Calculated properties

formula; symmetry; system; method; remark; mean distance to the nearest neighbour [Å]; distance between the film's outermost nuclei [Å]; shortest distance between two atoms [Å]
MgNi6In5; C2/m; (100) surface, 13.1 Å film; DFT (r2SCAN); -; 2.631; 11.45; 2.564
UNi2P2; I4/mmm; (100) surface, 5.6 Å film; DFT-PBEsol; doubtful; 2.320; 3.954; 2.182